First-principles data

formula  symmetry  functional  result
HfCoB  P-62m, #189  PBE  DOS within ~0.2 eV of EF 0.339 states/eV per atom
NbTiCN  R3m, #160  PBE  DOS within ~0.2 eV of EF 0.339 states/eV per atom; average vF 6.373 10⁵ m/s